formula; space group; method; computed lowest direct band-gap energy E_dir [eV]
hexagonal Na₃Ba₃Sb₂Bi; #189; optB88-vdW; 0.758